Relaxed structures from a DFT study of Ru(dmbd)(CO)3 adsorbed on Ru(0001) precovered with 3.8 CO per nm²

They can include metastable forms and reference structures, such as a clean host or a free molecule. Learned potentials proposed many of the starting structures, and made any amorphous part.

A slab (C15H10O9Ru101), relaxed in rev-vdW-DF2 with the first 50 atoms held:
135
Lattice="13.5531 0 0 -6.7765 11.7373 0 0 0 30" pbc="T T F"
Ru 0 1.565 6
Ru 2.711 1.565 6
Ru 5.421 1.565 6
Ru 8.132 1.565 6
Ru 10.842 1.565 6
Ru -1.355 3.912 6
Ru 1.355 3.912 6
Ru 4.066 3.912 6
Ru 6.777 3.912 6
Ru 9.487 3.912 6
Ru -2.711 6.26 6
Ru 0 6.26 6
Ru 2.711 6.26 6
Ru 5.421 6.26 6
Ru 8.132 6.26 6
Ru -4.066 8.607 6
Ru -1.355 8.607 6
Ru 1.355 8.607 6
Ru 4.066 8.607 6
Ru 6.776 8.607 6
Ru -5.421 10.955 6
Ru -2.711 10.955 6
Ru 0 10.955 6
Ru 2.711 10.955 6
Ru 5.421 10.955 6
Ru 1.355 0.782 8.138
Ru 4.066 0.782 8.138
Ru 6.777 0.782 8.138
Ru 9.487 0.782 8.138
Ru 12.198 0.782 8.138
Ru 0 3.13 8.138
Ru 2.711 3.13 8.138
Ru 5.421 3.13 8.138
Ru 8.132 3.13 8.138
Ru 10.843 3.13 8.138
Ru -1.355 5.477 8.138
Ru 1.355 5.477 8.138
Ru 4.066 5.477 8.138
Ru 6.777 5.477 8.138
Ru 9.487 5.477 8.138
Ru -2.711 7.825 8.138
Ru 0 7.825 8.138
Ru 2.711 7.825 8.138
Ru 5.421 7.825 8.138
Ru 8.132 7.825 8.138
Ru -4.066 10.172 8.138
Ru -1.355 10.172 8.138
Ru 1.355 10.172 8.138
Ru 4.066 10.172 8.138
Ru 6.777 10.172 8.138
Ru 8.132 1.547 10.258
Ru 0.002 1.557 10.267
Ru 2.693 1.575 10.259
Ru 5.438 1.572 10.267
Ru 10.838 1.577 10.275
Ru -1.362 3.908 10.265
Ru 1.367 3.921 10.262
Ru 4.062 3.895 10.267
Ru 6.761 3.925 10.267
Ru 9.497 3.915 10.273
Ru 8.131 6.245 10.262
Ru -2.721 6.264 10.284
Ru 0.001 6.251 10.284
Ru 2.702 6.267 10.274
Ru 5.436 6.269 10.258
Ru -4.066 8.615 10.265
Ru -1.348 8.614 10.284
Ru 1.363 8.604 10.265
Ru 4.055 8.601 10.275
Ru 6.769 8.61 10.267
Ru -2.713 10.944 10.274
Ru -5.411 10.952 10.275
Ru -0.014 10.963 10.262
Ru 2.716 10.96 10.267
Ru 5.421 10.955 10.297
Ru 1.346 0.76 12.331
Ru 6.778 0.783 12.324
Ru 9.514 0.782 12.331
Ru 12.196 0.767 12.336
Ru 2.711 3.13 12.324
Ru 5.421 3.13 12.321
Ru 10.84 3.134 12.336
Ru -1.362 5.499 12.334
Ru 1.35 5.494 12.333
Ru 6.776 5.477 12.325
Ru 9.505 5.47 12.332
Ru -2.686 7.818 12.335
Ru -0.013 7.809 12.334
Ru 2.709 7.82 12.335
Ru 5.407 7.846 12.329
Ru -4.061 10.173 12.335
Ru -1.367 10.159 12.333
Ru 4.083 10.178 12.336
Ru 6.764 10.18 12.337
Ru 4.063 0.784 12.456
Ru 0.002 3.128 12.466
Ru 8.132 3.124 12.461
Ru 4.073 5.478 12.458
Ru 8.135 7.824 12.461
Ru 1.358 10.171 12.462
C 4.092 0.801 14.346
C 8.08 3.114 14.346
C 4.088 5.445 14.348
C 8.151 7.786 14.35
C 0.019 3.119 14.352
C 1.365 10.212 14.351
O 4.113 0.81 15.504
O 0.028 3.109 15.512
O 8.042 3.111 15.505
O 4.097 5.422 15.506
O 8.161 7.76 15.508
O 1.372 10.245 15.509
H 11.472 2.796 17.237
H 9.742 2.506 17.562
O 5.435 11.206 17.6
H 10.428 4.129 17.766
C 10.632 3.052 17.897
C 5.118 11.674 18.607
H 8.281 2.175 19.049
H -0.437 2.729 18.961
C 10.988 2.784 19.333
C -1.191 2.701 19.75
C 8.524 2.553 20.05
H 8.143 3.586 20.119
Ru 11.354 0.784 20.243
C 9.999 2.546 20.344
C 3.255 11.186 20.628
H -0.868 3.152 20.69
H 7.978 1.954 20.791
O 2.444 10.402 20.872
C 12.747 0.147 21.399
C 10.493 2.25 21.664
H 11.315 2.828 22.09
O 6.819 11.556 22.106
H 9.756 1.921 22.399
